1. GaBiO4 (space group No. 65): HISS calculated band gap 2.41 eV